{"formula": "NaAcTe2", "sg": "R-3m", "xc": "r²SCAN+rVV10", "density [g cm⁻³]": 5.78, "energy above the convex hull of competing phases [meV per atom]": -14, "crystal binding energy relative to isolated atoms [eV/atom]": 4.15}
{"formula": "LaDyO2Cl2", "sg": "P4mm", "xc": "r²SCAN+rVV10", "density [g cm⁻³]": 6.25, "energy above the convex hull of competing phases [meV per atom]": 25}
{"formula": "NiZnSb", "sg": "Pnma", "xc": "r2SCAN", "density [g cm⁻³]": 8.00, "energy above the convex hull of competing phases [meV per atom]": 112, "crystal binding energy relative to isolated atoms [eV/atom]": 3.02, "DOS at EF [per eV per atom]": 0.40}
{"formula": "BaHf6Ta2Sb4S24", "sg": "No. 12", "xc": "r2SCAN", "density [g cm⁻³]": 4.37, "energy above the convex hull of competing phases [meV per atom]": 30, "crystal binding energy relative to isolated atoms [eV/atom]": 4.99}
{"formula": "Cs2BeTiS4", "sg": "No. 70", "xc": "r2SCAN", "density [g cm⁻³]": 3.10, "crystal binding energy relative to isolated atoms [eV/atom]": 4.24}
{"formula": "CdZnPBr", "sg": "Pna21", "xc": "r2SCAN", "density [g cm⁻³]": 4.50, "energy above the convex hull of competing phases [meV per atom]": 22}
{"formula": "K11La9H2O18", "sg": "No. 12", "xc": "r2SCAN", "density [g cm⁻³]": 4.35, "crystal binding energy relative to isolated atoms [eV/atom]": 5.08}
{"formula": "Cs2Zr11Al3Bi2", "sg": "No. 139", "xc": "r2SCAN", "density [g cm⁻³]": 5.51, "energy above the convex hull of competing phases [meV per atom]": 71, "crystal binding energy relative to isolated atoms [eV/atom]": 4.73, "DOS at EF [per eV per atom]": 0.78}
{"formula": "dicalcium germanide", "sg": "No. 189", "xc": "r2SCAN", "density [g cm⁻³]": 3.02, "energy above the convex hull of competing phases [meV per atom]": 43, "crystal binding energy relative to isolated atoms [eV/atom]": 3.36}
{"formula": "LiMg3InTeSe4", "sg": "P1", "xc": "r²SCAN+rVV10", "density [g cm⁻³]": 3.88, "energy above the convex hull of competing phases [meV per atom]": 45, "crystal binding energy relative to isolated atoms [eV/atom]": 3.50}
{"formula": "WMo2Ni3Pd3", "sg": "Ama2", "xc": "r2SCAN", "density [g cm⁻³]": 11.90, "energy above the convex hull of competing phases [meV per atom]": 58, "crystal binding energy relative to isolated atoms [eV/atom]": 5.07, "DOS at EF [per eV per atom]": 0.48}
{"formula": "Cu24As7PoS31I", "sg": "No. 8", "xc": "r²SCANh", "density [g cm⁻³]": 4.70}
{"formula": "Zn4PS2Br", "sg": "No. 7", "xc": "r2SCAN", "density [g cm⁻³]": 4.25, "energy above the convex hull of competing phases [meV per atom]": 13, "crystal binding energy relative to isolated atoms [eV/atom]": 2.82}
{"formula": "RbKLi2Mn4As4", "sg": "No. 51", "xc": "r2SCAN", "density [g cm⁻³]": 4.14, "energy above the convex hull of competing phases [meV per atom]": 6, "crystal binding energy relative to isolated atoms [eV/atom]": 3.12}
{"formula": "triple perovskite barium cobalt tantalate", "xc": "r2SCAN", "density [g cm⁻³]": 7.91, "energy above the convex hull of competing phases [meV per atom]": -25, "crystal binding energy relative to isolated atoms [eV/atom]": 6.54}
{"formula": "HfSn3", "sg": "No. 136", "xc": "PBEsol", "density [g cm⁻³]": 8.26, "energy above the convex hull of competing phases [meV per atom]": 134, "DOS at EF [per eV per atom]": 0.38}
{"formula": "Co3Se4", "sg": "P-3m1", "lab value": "Co3Se4 (bornhardtite, Fd-3m): density 6.17 g/cm³", "xc": "r²SCAN+rVV10", "density [g cm⁻³]": 7.15, "energy above the convex hull of competing phases [meV per atom]": 81, "crystal binding energy relative to isolated atoms [eV/atom]": 3.95, "DOS at EF [per eV per atom]": 0.27}
{"formula": "BaCa2Te3", "sg": "No. 164", "xc": "r²SCAN+rVV10", "density [g cm⁻³]": 4.68, "energy above the convex hull of competing phases [meV per atom]": 27, "crystal binding energy relative to isolated atoms [eV/atom]": 4.32}
{"formula": "CsAcS2", "sg": "No. 194", "xc": "r2SCAN", "density [g cm⁻³]": 5.00, "energy above the convex hull of competing phases [meV per atom]": -132, "crystal binding energy relative to isolated atoms [eV/atom]": 4.71}
{"formula": "Pt3(NH3)2(As2)3", "sg": "No. 14", "xc": "rev-vdW-DF2", "density [g cm⁻³]": 7.75}
{"formula": "Ir3Ge7-type trimolybdenum heptaantimonide", "xc": "r2SCAN", "density [g cm⁻³]": 8.51, "crystal binding energy relative to isolated atoms [eV/atom]": 3.47, "DOS at EF [per eV per atom]": 0.899}
{"formula": "Ti7B4C5", "sg": "R-3m", "xc": "r2SCAN", "density [g cm⁻³]": 4.77, "energy above the convex hull of competing phases [meV per atom]": 13, "crystal binding energy relative to isolated atoms [eV/atom]": 6.98, "DOS at EF [per eV per atom]": 0.22}
{"formula": "Rb2VPN4", "sg": "No. 216", "xc": "r2SCAN", "density [g cm⁻³]": 4.18, "energy above the convex hull of competing phases [meV per atom]": -43, "crystal binding energy relative to isolated atoms [eV/atom]": 4.44}
{"formula": "Ba2Sr6Hf2Sn2O14SeS", "sg": "No. 5", "xc": "r2SCAN", "density [g cm⁻³]": 6.16, "energy above the convex hull of competing phases [meV per atom]": 34, "crystal binding energy relative to isolated atoms [eV/atom]": 5.77}
{"formula": "Heusler Co2MnSi", "sg": "No. 225", "xc": "r2SCAN", "density [g cm⁻³]": 7.67, "energy above the convex hull of competing phases [meV per atom]": -123, "crystal binding energy relative to isolated atoms [eV/atom]": 4.81, "DOS at EF [per eV per atom]": 0.28}
{"formula": "RbSc(CO3)2", "sg": "R-3", "xc": "r2SCAN", "density [g cm⁻³]": 3.07, "energy above the convex hull of competing phases [meV per atom]": -99, "crystal binding energy relative to isolated atoms [eV/atom]": 5.97}
{"formula": "Ge7As5", "sg": "No. 12", "xc": "r2SCAN", "density [g cm⁻³]": 3.93, "energy above the convex hull of competing phases [meV per atom]": 15, "crystal binding energy relative to isolated atoms [eV/atom]": 3.49}
{"formula": "SrGeO2", "sg": "P21/m", "xc": "PBEsol", "density [g cm⁻³]": 4.43, "energy above the convex hull of competing phases [meV per atom]": 104}
{"formula": "Dy10TiSi9O34", "sg": "No. 8", "xc": "r2SCAN", "density [g cm⁻³]": 5.72, "energy above the convex hull of competing phases [meV per atom]": 38}
{"formula": "ScInAl2O6", "sg": "P21/m", "xc": "r2SCAN", "density [g cm⁻³]": 4.47, "energy above the convex hull of competing phases [meV per atom]": 35, "crystal binding energy relative to isolated atoms [eV/atom]": 6.10}
{"formula": "KLa2InO5", "sg": "No. 140", "xc": "r2SCAN", "density [g cm⁻³]": 5.77, "energy above the convex hull of competing phases [meV per atom]": 115, "crystal binding energy relative to isolated atoms [eV/atom]": 5.55}
{"formula": "Ta2Cu2CS2", "sg": "No. 164", "xc": "r2SCAN", "density [g cm⁻³]": 9.44, "energy above the convex hull of competing phases [meV per atom]": 245, "crystal binding energy relative to isolated atoms [eV/atom]": 5.84, "DOS at EF [per eV per atom]": 0.27}